First-principles data

r²SCAN run on interstitial H near the a-HfO₂/a-SiO₂ interface, distance to interface 2 = 4.0 Å, in a-SiO₂, CN(O) = 1 at q = +1, CN(Si) = 1 at q = -1 (remark: one site in one model; a metastable level in HSE06; its depth differs with its charge; the same calculation in HSE06 missed its lab check) finished: (+1/0) charge transition level above the VBM of amorphous HfO₂ = 3.85 eV